DFT results

## MgCdSSe in No. 123, (110) face, 13.6 Å film
PBEsol results
specific surface energy: 0.3 J m⁻²

## Rb3HCl2, slab cut parallel to the (11-20) plane, about 9 Å thick ({110} on the underlying cubic axes), with Tl for the outermost Rb
HSE06 results
electron affinity χ: 1.0 eV

## FeCoAl2 in No. 225, (110) face, 8.0 Å film
r2SCAN results
DOS within ~0.2 eV of EF: 0.658 states/eV per atom
spin polarization near the Fermi level: -49.24 %
largest atomic spin magnetic moment: 2.611 Bohr magnetons

## Mg5Ag4Zn in No. 123, (101) face, 9.8 Å film
HSE06 results
computed band gap: 0.0 eV

## Mo5RuIrAl in No. 25, neutral Mo-on-Ru antisite defect, 32-atom cell, from the pure elements
HSE06 results
remark: doubtful: it includes the strain energy of another functional's geometry
formation energy: 0.1 eV

## PtSnS in Pca21, (100) surface, 9.2 Å film
HSE06 results
remark: doubtful: the k-points may have missed a band edge, or a crossing of bands
computed band gap: 0.5 eV

## BaGa2Ge2 in No. 63
HSE12s results
DOS within ~0.4 eV of EF: 0.127 states/eV per atom

## Lu4Co2Sn5 in C2/m
PET-OMat-S (machine-learned potential) results
enthalpy of formation: -0.5 eV/atom

## LaPt2Ga in No. 194
PBEsol results
volume per atom: 20 Å³/atom

## Cd2HgZnTe4 in No. 111, neutral Te-on-Hg antisite defect, 32-atom cell
HSE06 results
average outward movement of the atoms coordinating the defect site: 0.172 Å
largest displacement of a host atom: 0.272 Å

## HfO2 in Pbcn
revPBE0 results
computed largest gap near EF: 7.156 eV
computed HOMO-LUMO energy gap ΔEHL: 7.156 eV
experimental value: HfO2 (phase not stated): band gap = 5.5 eV (approximate)

## Ag4Al3 in No. 12, (110) face, 8.3 Å film
EAM (force field) results
specific surface energy: 1.2 J m⁻²

## Y2ZnSn in No. 11, (001) face, 7.9 Å film
LDA results
DOS within ~0.2 eV of EF: 1.313 states/eV per atom

## Cr3Si in No. 223, substitutional Ag on the Cr site, 1 in 24
r2SCAN+rVV10 results
ΔE_sub: 3.5 eV

## C3N in No. 65, substitutional Si on the C site (site 2 of 2), 1 in 24
rVV10 results
ΔE_sub: 4.0 eV

## CaAu6Ga2 in No. 162, neutral Ga self-interstitial, 27-atom cell
r2SCAN results
largest displacement of a host atom: 0.116 Å

## BaRu2As2, (101) film, about 8 Å thick (on the ordered crystal's own axes), with Sb for the outermost As
WC results
DOS within ~0.2 eV of EF: 1.010 states/eV per atom

## CaLaPt4 in F-43m, Au substituting for Pt, 1 in 16
r2SCAN+rVV10 results
DOS within ~0.4 eV of EF: 0.521 states/eV per atom

## Sr3Ag11 in No. 12, substitutional Hf on the Sr site (16-fold site), 1 in 6
PBEsol results
ΔE_sub: 2.0 eV

## ScPtIn2 in No. 63
PBEsol results
DOS within ~0.2 eV of EF: 0.439 states/eV per atom
Voigt–Reuss–Hill shear modulus: 31.77 GPa
Hill-averaged Young's modulus: 86.95 GPa
Poisson's ratio (Voigt–Reuss–Hill average): 0.368
polycrystalline longitudinal sound velocity: 3.974 km s⁻¹
polycrystalline shear wave velocity: 1.815 km s⁻¹

## Pd2Sn in No. 62, substitutional Au on the Sn site, 1 in 8
r2SCAN results
DOS within ~0.4 eV of EF: 0.310 states/eV per atom

## Ga3N2As in P3m1, neutral N vacancy (site 3 of 4), 36-atom cell, from the pure elements
LDA results
remark: doubtful: it includes the strain energy of another functional's geometry
formation energy: 3.1 eV

## FeSi-type RuSi in P213, Ti substituting for Ru, 1 in 16
MACE-MPA-0 (machine-learned potential) results
ΔE_sub: -0.3 eV

## Cs2RbAsF6 in Fm-3m, (110) surface, 6.6 Å film
optB88-vdW results
ionisation energy: 5.4 eV